Simulation summary

| Formula | System | Theory | ¹³C isotropic hyperfine parameter a_iso [MHz] | Anisotropic ¹³C HFC A_aniso (A∥ = A_iso + 2A_aniso) [MHz] | Atomic spin population (Voronoi partitioning) [electrons] |
|---|---|---|---|---|---|
| 4H-silicon carbide | complex formed by an aluminum substitutional on silicon and a chlorine substitutional on carbon, 4H polytype, charge -1, spin 1/2, on the hexagonal site of C and the quasi-cubic site of Si, about C1 symmetry, nucleus: C with 4 Si at 1.83 to 1.90 Å, 1.83 Å from the atom with the most spin | DD-PBE0 on HSE06 geometries | 26.1 | 2.16 | 0.033 |